Crystal, Symmetry, Case, Method, Surface formation energy [J m⁻²]
hexagonal Nb3AsTe3, "P6_3/m, no. 176", "(10-10) surface, terminated by Te over Nb", r2SCAN, 0.73
CrMoF6, R-3, "(01-12) surface, ending in F over 2 F", r2SCAN+U, 0.98
hexagonal TmCd2, "P6/mmm, no. 191", "(10-10) surface, terminated by Cd over Tm", r2SCAN, 1.26
monoclinic Y2AlCrO6, "P2_1/c, no. 14", "(010) surface, terminated by 2 O over Y", r2SCAN+U, 1.72